Compound & Case & Theory & Remark & Result \\
\hline
MoO(OH)N* dissociation to MoO$_{2}$N* and H* on the Mo/N termination of β-Mo$_{2}$N(001) & - & harmonic transition-state theory on RPBE//rev-vdW-DF2 & - & log10 of the forward rate constant in s⁻¹ (200 °C) -0.9; log10 of the forward rate constant in s⁻¹ (300 °C) 1.3; log10 of the forward rate constant in s⁻¹ (400 °C) 2.9; log10 of the backward rate constant in s⁻¹ (300 °C, per site at unit coverages) -0.6 \\
elementary step MoBr$_{4}$* + SiCl$_{3}$* → MoBr$_{3}$* + SiBrCl$_{3}$* on Si-terminated tetragonal MoSi$_{2}$(112) & - & harmonic transition-state theory on r2SCAN+rVV10//rev-vdW-DF2 & the same calculation in rev-vdW-DF2 missed its lab check on barriers; close to its periodic image, so may depend on the cell's size; further bonds break past the saddle & log10 of the forward rate constant in s⁻¹ (200 °C, per site at unit coverages) -6.5; log10 of the forward rate constant in s⁻¹ (300 °C, per site at unit coverages) -3.2; log10 of the forward rate constant in s⁻¹ (400 °C, per site at unit coverages) -0.9; log10 of the backward rate constant in s⁻¹ (300 °C, per site at unit coverages) -6.7 \\
the reaction CH3NC* → CH2NC* + H* on Ir(111) & - & harmonic transition-state theory on optB88-vdW//rev-vdW-DF2 & the same calculation in rev-vdW-DF2 missed its lab check on barriers & log10 of the forward rate constant in s⁻¹ (200 °C) 2.5; log10 of the forward rate constant in s⁻¹ (300 °C) 3.9; log10 of the forward rate constant in s⁻¹ (400 °C) 4.8; log10 of the backward rate constant in s⁻¹ (300 °C, per site at unit coverages) 6.2 \\
reaction MoO* → Mo* + O* on Mo(110) precovered with 10.7 O per nm² & in-plane cell area 1.12 nm² & harmonic transition-state theory on rev-vdW-DF2 & this method missed its lab check on clean surfaces' barriers; the layer rearranges into a higher form than its reference, and a lower one may exist; an adsorbed state may be short-lived; the layer has a lower arrangement that the search missed; the saddle has no imaginary mode on a rigid slab; may be too fast, as any rise to the separated fragments isn't counted & log10 of the forward rate constant in s⁻¹ (200 °C) 3.3; log10 of the forward rate constant in s⁻¹ (300 °C) 5.0; log10 of the forward rate constant in s⁻¹ (400 °C) 6.2 \\
the reaction SiF2CH3* → CH3* + SiF2* on Si-terminated C49-TiSi2(021) (axes a < c < b) & - & harmonic transition-state theory on optB88-vdW//rev-vdW-DF2 & the same calculation in rev-vdW-DF2 missed its lab check on barriers & log10 of the forward rate constant in s⁻¹ (200 °C) -1.1; log10 of the forward rate constant in s⁻¹ (300 °C) 1.2; log10 of the forward rate constant in s⁻¹ (400 °C) 2.9; log10 of the backward rate constant in s⁻¹ (300 °C, per site at unit coverages) 1.1 \\
CH$_{3}$NH* → CH$_{3}$N* + H* on Ru/Si-terminated RuSi(110) with the CsCl structure & - & harmonic transition-state theory on r2SCAN+rVV10//rev-vdW-DF2 & the same calculation in rev-vdW-DF2 missed its lab check on barriers & log10 of the forward rate constant in s⁻¹ (200 °C) 4.9; log10 of the forward rate constant in s⁻¹ (300 °C) 6.3; log10 of the forward rate constant in s⁻¹ (400 °C) 7.3; log10 of the backward rate constant in s⁻¹ (300 °C, per site at unit coverages) 3.0 \\
the reaction cyclo[C(CH2CH3)CH2CH2CH2CH]* → cyclo[C(CH2CH3)CH2CH2CHCH]* + H* on Rh(211) & - & harmonic transition-state theory on rev-vdW-DF2 & this method missed its lab check on barriers & log10 of the forward rate constant in s⁻¹ (200 °C) 10.9; log10 of the forward rate constant in s⁻¹ (300 °C) 11.3; log10 of the forward rate constant in s⁻¹ (400 °C) 11.6; log10 of the backward rate constant in s⁻¹ (300 °C, per site at unit coverages) 7.2; log10 of the reaction probability per collision from the gas (300 °C) 0.0 \\
IrF$_{5}$* → IrF$_{4}$* + F* step on the Si-terminated IrSi(011) slab (axes b < a < c) & - & harmonic transition-state theory on rev-vdW-DF2 & this method missed its lab check on barriers & log10 of the forward rate constant in s⁻¹ (200 °C) 11.0; log10 of the forward rate constant in s⁻¹ (300 °C) 11.4; log10 of the forward rate constant in s⁻¹ (400 °C) 11.6; log10 of the backward rate constant in s⁻¹ (300 °C, per site at unit coverages) -5.8 \\
elementary step CH$_{3}$CHCHC* → CH$_{2}$CHCHC* + H* on the Al-terminated (110) surface of γ-TiAl & - & harmonic transition-state theory on RPBE//rev-vdW-DF2 & - & log10 of the forward rate constant in s⁻¹ (200 °C) -1.4; log10 of the forward rate constant in s⁻¹ (300 °C) 1.0; log10 of the forward rate constant in s⁻¹ (400 °C) 2.7; log10 of the backward rate constant in s⁻¹ (300 °C, per site at unit coverages) 1.9 \\
CH$_{3}$NH$_{2}$* → CH$_{2}$NH$_{2}$* + H* on Hf/N-terminated HfN(100) & - & harmonic transition-state theory on r2SCAN+rVV10//rev-vdW-DF2 & the same calculation in rev-vdW-DF2 missed its lab check on barriers; the program warned about an electronic state & log10 of the forward rate constant in s⁻¹ (200 °C) -1.0; log10 of the forward rate constant in s⁻¹ (300 °C) 1.3; log10 of the forward rate constant in s⁻¹ (400 °C) 2.9; log10 of the backward rate constant in s⁻¹ (300 °C, per site at unit coverages) -2.8; log10 of the reaction probability per collision from the gas (300 °C) -4.0 \\
reaction Si2H6* + Cl* → SiH3SiH2* + HCl* on Si-terminated ZrSi2(021) (axes c < a < b) & - & harmonic transition-state theory on optB88-vdW//rev-vdW-DF2 & the same calculation in rev-vdW-DF2 missed its lab check on barriers; a pose with a barely broken bond is lower & log10 of the forward rate constant in s⁻¹ (200 °C, per site at unit coverages) -3.6; log10 of the forward rate constant in s⁻¹ (300 °C, per site at unit coverages) -0.6; log10 of the forward rate constant in s⁻¹ (400 °C, per site at unit coverages) 1.5 \\
the reaction SiHOCH3* → CH3O* + SiH* on Si-terminated HfSi(210) (axes b < c < a) & - & harmonic transition-state theory on RPBE//rev-vdW-DF2 & - & log10 of the forward rate constant in s⁻¹ (200 °C) 10.3; log10 of the forward rate constant in s⁻¹ (300 °C) 10.9; log10 of the forward rate constant in s⁻¹ (400 °C) 11.2; log10 of the backward rate constant in s⁻¹ (300 °C, per site at unit coverages) 9.1 \\
the reaction HI* + Cl* → HCl* + I* on Cu(111) & - & harmonic transition-state theory on optB88-vdW//rev-vdW-DF2 & the same calculation in rev-vdW-DF2 missed its lab check on barriers; no saddle, as the path falls straight to the products & log10 of the forward rate constant in s⁻¹ (200 °C, per site at unit coverages) 12.8; log10 of the forward rate constant in s⁻¹ (300 °C, per site at unit coverages) 12.6; log10 of the forward rate constant in s⁻¹ (400 °C, per site at unit coverages) 12.4; log10 of the backward rate constant in s⁻¹ (300 °C, per site at unit coverages) 8.0 \\
decomposition step of surface-bound cyclic C(CHC)CHCHCHCH to cyclic C(CHC)CCHCHCH plus adsorbed H on Ru(0001) & - & harmonic transition-state theory on rev-vdW-DF2 & this method missed its lab check on barriers & log10 of the forward rate constant in s⁻¹ (200 °C) 1.7; log10 of the forward rate constant in s⁻¹ (300 °C) 3.7; log10 of the forward rate constant in s⁻¹ (400 °C) 5.1; log10 of the backward rate constant in s⁻¹ (300 °C, per site at unit coverages) 7.7 \\
CH$_{3}$CH$_{2}$CH$_{2}$* → CH$_{3}$CH$_{2}$CH* + H* on N/Ti-terminated TiN(100) & - & harmonic transition-state theory on optB88-vdW//rev-vdW-DF2 & the same calculation in rev-vdW-DF2 missed its lab check on barriers & log10 of the forward rate constant in s⁻¹ (200 °C) -8.2; log10 of the forward rate constant in s⁻¹ (300 °C) -4.7; log10 of the forward rate constant in s⁻¹ (400 °C) -2.3; log10 of the backward rate constant in s⁻¹ (300 °C, per site at unit coverages) 7.1 \\
reaction HiPr-amd* → iPr-amd* + H* on Si-terminated NiSi2(111) & HiPr-amd: N,N'-diisopropylacetamidine, iPr-amd: N,N'-diisopropylacetamidinate & harmonic transition-state theory on RPBE//rev-vdW-DF2 & - & log10 of the forward rate constant in s⁻¹ (200 °C) 5.9; log10 of the forward rate constant in s⁻¹ (300 °C) 7.1; log10 of the forward rate constant in s⁻¹ (400 °C) 8.0; log10 of the backward rate constant in s⁻¹ (300 °C, per site at unit coverages) 6.4; log10 of the reaction probability per collision from the gas (300 °C) -13.5 \\